First-principles data

With DFT (r2SCAN), we obtain for orthorhombic O8 Ti1 Zr3 in Cmmm a computed direct band gap of 3.064 eV.
With DFT (r2SCAN), we obtain for orthorhombic Au1 Hg2 In1 S4 in Pmn21 a density of 6.878 g/cc, a mean nearest-neighbour distance of 2.432 angstrom, a lattice parameter along the a axis of 8.424 angstrom, a unit-cell edge length b of 7.145 angstrom, a c lattice constant of 6.748 angstrom and an Au-site bond length averaged over the 4 nearest neighbours of 2.688 angstrom.
With DFT-PBEsol, we obtain for AuInS2 in I-42d (on the lattice of AgInS2) a computed E_gap of 0.00 eV.
Calculations on rhombohedral In2 Se4 Sn1 in R3m (R3m atomic arrangement with 30% mixed pairs) with SG4 (remark: doubtful: it includes the strain energy of another functional's geometry) yield a ΔHf of -0.47 eV per atom.
Calculations on trigonal Al3 As6 Ga2 In1 in P3m1 with DFT (r2SCAN) yield a density of 4.577 g/cc, a mean nearest-neighbour distance of 2.473 angstrom, a lattice parameter along the a axis of 4.049 angstrom, a c lattice constant of 20.05 angstrom and an As-site bond length averaged over the 4 nearest neighbours of 2.490 angstrom.
Calculations on monoclinic Ca2 N5 W2 in C2/m with DFT-PBEsol yield a DOS within ~0.2 eV of EF of 0.191 states/eV per atom.
Calculations on rhombohedral Cd2 Ga2 O5 in R3m with hybrid DFT (HSE06) yield a computed E_gap of 1.35 eV.
With optPBE-vdW, we obtain for tetragonal Fe4 Ni1 Pt5 in P4/mmm (P = 3 GPa) a DOS within ~0.2 eV of EF of 0.906 states/eV per atom, a near-EF spin polarization of -35.89 % and a largest local spin magnetic moment μ_spin of 2.873 Bohr magnetons.
With rSCAN, we obtain for tetragonal Bi1 O2 in P42/mnm (Imma input geometry) (remark: doubtful: it includes the strain energy of another functional's geometry) a relative energy (rutile phase = 0) of -1.42 meV atom⁻¹.
Calculations on La3Cu2Li4 in C2/m with DFT-PBEsol (remark: without LO-TO splitting) yield a highest-frequency Γ mode without LO–TO splitting of 340 1/cm.
Calculations on monoclinic Ca2 Cd1 Mg1 P4 Sr2 in Cm (ε_[100] = +1%, uniaxial) with DFT (r2SCAN) yield an effective mass of electrons of 0.38 m₀.
With PET-MAD-S 1.6+D3(BJ) (machine-learned potential), we obtain for orthorhombic B2 Ga1 In4 P7 in Imm2 a volume per atom of 19.9 Å3/atom.
With DFT-PBEsol, we obtain for SrCoCdGa2 in P4/mmm (on the lattice of SrCoZnGa2) a total magnetic moment per atom of 0.00 μ_B/atom.
With PET-OMat-S (machine-learned potential), we obtain for tetragonal Co1 In6 in P4/mmm (ε_[100] = -1%, uniaxial) a volume per atom of 24.0 Å3/atom.
With DFT-PBEsol, we obtain for orthorhombic B2 S4 Sr1 in Cccm a lowest zone-centre optic mode frequency (negative when imaginary) of 51.94 1/cm.
With PET-OMAD-S (machine-learned potential), we obtain for SrLaCuS3 in Cmcm (-0.8% uniaxial strain along [010]) a volume per atom of 22.9 Å3/atom.
With TASK, we obtain for monoclinic Ga4 Mn2 Rh1 Ru5 in Cm (remark: not the ground state) a computed E_gap of 0.00 eV.
Calculations on rhombohedral In2O3 with DFT (r2SCAN) yield an effective mass of electrons of 0.19 m₀. In experiments on In2O3 (Ia-3), the electron mass is 0.3 m_e (density-of-states).
Calculations on cubic O6 Sr2 U1 Zn1 in Fm-3m with PBEsol0 yield a computed direct band gap of 4.365 eV.
Calculations on Ga5P2As2Sb in R3m with rSCAN (remark: doubtful: it includes the strain energy of another functional's geometry) yield a ΔHf of -0.39 eV per atom.
Calculations on Ta5W3 in R32 (+1% uniaxial strain along [0001]) with EAM (force field) yield an energy relative to the unstrained structure of 0.936 meV atom⁻¹ and a σ (uniaxial, tension positive) of 1.728 GPa.
Calculations on cubic Co7 Rh1 in Fm-3m ((001) plane strained biaxially by +4.5%, remaining dimensions unchanged) with DFT (r2SCAN) yield a DOS within ~0.2 eV of EF of 0.707 states/eV per atom, a near-EF spin polarization of -59.54 % and a largest local spin magnetic moment μ_spin of 2.058 Bohr magnetons.
With r2SCAN+rVV10, we obtain for monoclinic Fe5 Si1 in C2/m (ferromagnetic configuration) (remark: doubtful: it includes the strain energy of another functional's geometry) a ΔHf of -0.13 eV per atom.
Calculations on Y2InGaAl3As7 in Cm with DFT (r2SCAN) yield an effective mass of electrons of 0.19 m₀.